Simulation summary

Calculations on spinel Cd2SiO4 (carriers: electrons) with a model fitted to full electron-phonon transport (PBEsol, on bands fitted to HSE06's) yield a best power factor with electrons, as a mean over directions, by a model fitted to full matrix elements of 2.9 μW/(cm K²).

Calculations on Pb2TeI2 (P-3m1) (carriers: electrons) with a model fitted to full electron-phonon transport (PBEsol, on bands fitted to HSE06's, with spin-orbit coupling) yield a best power factor with electrons, as a mean over directions, by a model fitted to full matrix elements of 6.0 μW/(cm K²).